Computed values

According to r2SCAN+rVV10, La2PdPtSb2 (P3m1) has an imaginary part of the interband dielectric function at 3 eV of 12 and an imaginary part of the interband dielectric function at 5 eV of 8.4.

According to r2SCAN meta-GGA, Co2GeSc2 (C2/c) has a shear modulus of 50.4 GPa, an E of 132 GPa, a Poisson's ratio ν of 0.31, a mass density of 5.95 g cm⁻³, a bulk modulus of 115 GPa and a universal anisotropy index (5G_V/G_R + K_V/K_R − 6) of 0.35.

According to r2SCAN+SOC, MgSO4 (anhydrous magnesium sulfate) (I4_1/amd) has a valence-band spin-splitting energy of 0.00 meV, a spin-splitting parameter α of the valence band of 0.00 eV Å, a conduction-band spin splitting of 0.00 meV and a conduction band spin splitting parameter α_c of 0.00 eV Å.

According to r2SCAN meta-GGA, GaSnV6 (Pm-3) has a real part of the dielectric constant at a wavelength of 633 nm of 9.1 and an imaginary dielectric function ε_2(633 nm) of 27.

At the r2SCAN meta-GGA level, 6H-perovskite Ba3O9Ru2Zn shows a total magnetic moment per atom of 0.00 Bohr magnetons per atom.

At the r2SCAN+U level, CrF6Mg (R-3) shows a bulk modulus K of 28 GPa.

At the r2SCAN shifted to the HSE06 gap level, CaF6Tc (P312) shows a RI (long-wavelength limit) of 1.53, a high-frequency relative permittivity of 2.36, a n(589 nm) of 1.55, a zero-frequency electronic birefringence Δn(0) of 0.021, a birefringence at a wavelength of 589 nm of 0.022 and a ν_d of 57.

At the r2SCAN meta-GGA level, BiNa2NpO6 (P2_1/c) shows an enthalpy of formation of -2.15 eV atom⁻¹.